With DFT (r2SCAN), we obtain for interstitial sulfur atom at a 30° Shockley partial dislocation in cubic Si (space group Fd-3m) (Burgers vector 1/6⟨112⟩, line along ⟨110⟩, glide plane (111), core structure: glide set, with its core atoms paired along the line, one defect per 15.4 Å of line) (remark: this method missed its lab check) a binding energy to the dislocation (positive if they attract, Fermi level 0.14 eV above the valence band) of 1.82 eV and a binding energy to the dislocation (positive if they attract, Fermi level 0.73 eV above the valence band) of 1.82 eV.
With DFT (r2SCAN), we obtain for interstitial H at the threading screw (c-type) dislocation in GaN (space group P63mc) (Burgers vector [0001], line along [0001], lowest core structure found, one defect per 10.4 Å of line) (remark: this method missed its lab check in Si) a binding energy to the dislocation (positive if they attract, Fermi level 1.02 eV above the valence band) of 2.07 eV and a binding energy to the dislocation (positive if they attract, Fermi level 2.25 eV above the valence band) of 3.39 eV.
With RPBE on PBEsol geometries, we obtain for Ir on Rh's site at the 1/2⟨110⟩ edge dislocation in Rh (space group Fm-3m) (Burgers vector 1/2⟨110⟩, line along ⟨112⟩, glide plane (111), one defect per 9.3 Å of line) (remark: the same calculation in r2SCAN missed its lab check in other metals; only the best place tried, as it's hardly bound or is repelled) a binding energy to the dislocation (positive if they attract) of 0.00 eV.
Calculations on N interstitial at a basal ⟨a⟩ edge dislocation in hexagonal Ru (space group P63/mmc) (Burgers vector 1/3⟨11-20⟩, line along ⟨1-100⟩, glide plane (0001), one defect per 9.3 Å of line) with DFT-PBEsol (remark: the same calculation in r2SCAN missed its lab check in other metals) yield a binding energy to the dislocation (positive if they attract) of 1.93 eV.
With RPBE on PBEsol geometries, we obtain for Cu-site Ti impurity at the edge dislocation (b = 1/2⟨110⟩) in cubic Cu (space group Fm-3m) (Burgers vector 1/2⟨110⟩, line along ⟨112⟩, glide plane (111), one defect per 8.7 Å of line) (remark: the same calculation in r2SCAN missed its lab check) a binding energy to the dislocation (positive if they attract) of 0.17 eV.
Calculations on interstitial oxygen atom at a 90° Shockley partial dislocation in cubic Ge (space group Fd-3m) (Burgers vector 1/6⟨112⟩, line along ⟨110⟩, glide plane (111), core structure: glide set, with the double-period reconstruction, one defect per 16.1 Å of line) with DFT (r2SCAN) (remark: this method missed its lab check in Si) yield a binding energy to the dislocation (positive if they attract, charge 0) of 0.95 eV.
With DFT-PBEsol, we obtain for Mo-site Ag impurity at the edge dislocation (b = 1/2⟨111⟩) in cubic Mo (space group Im-3m) (Burgers vector 1/2⟨111⟩, line along ⟨112⟩, glide plane (110), one defect per 7.7 Å of line) (remark: the same calculation in r2SCAN missed its lab check in other metals) a binding energy to the dislocation (positive if they attract) of 0.96 eV.
Calculations on interstitial copper at the 30° Shockley partial with an arsenic core in cubic GaAs (space group F-43m) (Burgers vector 1/6⟨112⟩, line along ⟨110⟩, glide plane (111), core structure: glide set, with its core atoms paired along the line, one defect per 16.0 Å of line) with DFT (r2SCAN) (remark: this method missed its lab check in Si; includes the potential of a charged line, which depends on the cell) yield a binding energy to the dislocation (positive if they attract, Fermi level 0.1 eV above the valence band) of 0.57 eV and a binding energy to the dislocation (positive if they attract, Fermi level 0.65 eV above the valence band) of 1.67 eV.
Calculations on Ti_Si at the Si core of the basal-plane 90° Shockley partial dislocation in hexagonal SiC (space group P63mc) (4H polytype, Burgers vector 1/3⟨1-100⟩, line along ⟨11-20⟩, glide plane (0001), core structure: glide set, with the single-period reconstruction, one defect per 12.3 Å of line) with DFT (r2SCAN) (remark: this method missed its lab check in Si) yield a binding energy to the dislocation (positive if they attract, charge 0) of 0.72 eV.
Calculations on W-site S impurity at the edge dislocation (b = 1/2⟨111⟩) in cubic W (space group Im-3m) (Burgers vector 1/2⟨111⟩, line along ⟨112⟩, glide plane (110), one defect per 7.7 Å of line) with RPBE on PBEsol geometries (remark: the same calculation in r2SCAN missed its lab check) yield a binding energy to the dislocation (positive if they attract) of 2.13 eV.
With HSE06 on r²SCAN geometries, we obtain for Zn substituting for Ga at the Ga core of a 90° Shockley partial in cubic GaP (space group F-43m) (Burgers vector 1/6⟨112⟩, line along ⟨110⟩, glide plane (111), core structure: glide set, with the double-period reconstruction, one defect per 15.4 Å of line) (remark: the same calculation in r2SCAN missed its lab check in Si; includes the potential of a charged line, which depends on the cell) a binding energy to the dislocation (positive if they attract, charge -1) of -0.06 eV.
With r²SCAN on PBEsol geometries, we obtain for Rh solute substituting for Ir at the 60° dislocation with Burgers vector 1/2⟨110⟩ in cubic Ir (space group Fm-3m) (Burgers vector 1/2⟨110⟩, line along ⟨110⟩, glide plane (111), one defect per 8.1 Å of line) (remark: this method missed its lab check in other metals) a binding energy to the dislocation (positive if they attract) of 0.10 eV.
With RPBE on PBEsol geometries, we obtain for P_Ta at the 1/2⟨111⟩ screw dislocation in cubic Ta (space group Im-3m) (Burgers vector 1/2⟨111⟩, line along ⟨111⟩, one defect per 8.5 Å of line) (remark: the same calculation in r2SCAN missed its lab check) a binding energy to the dislocation (positive if they attract) of 0.89 eV.
With RPBE on PBEsol geometries, we obtain for Al-site Ag impurity at the edge dislocation (b = 1/2⟨110⟩) in cubic Al (space group Fm-3m) (Burgers vector 1/2⟨110⟩, line along ⟨112⟩, glide plane (111), one defect per 9.8 Å of line) (remark: the same calculation in r2SCAN missed its lab check; may be wrong, to judge by measurements) a binding energy to the dislocation (positive if they attract) of 0.03 eV.